α-cristobalite SiO2(101) with 4.9 single silanols per nm², band of the skeletal bend at CH bonded to two C and Hf (the 2nd highest in wavenumber of 3 such; one mode per cell) at the reacting site after the step O-H* + Hf(MeCp)2Me(OMe) → O-Hf(MeCp)Me(OMe)* + MeCpH, 1.6 nm² cell
functional: DFT (PBEsol)
remark: not checked against measurements; the product may have lower forms
infrared intensity (per cell, field normal to the surface): 0.3 km/mol